Calculated properties

Calculations on t-Hf0.75Zr0.25O2:La (P42/nmc) with 6.25% La on the cation sublattice and 1.56% charge-compensating V_O on the O sublattice (σ = 0, single SQS configuration, Hf23Zr7La2O63) with PBEsol (remark: the same calculation in r2SCAN+rVV10 missed its lab check; the tetragonal cell is distorted, and is tetragonal only on average) yield a total energy difference with respect to the polar Pca2_1 polymorph of 25.7 meV per formula unit.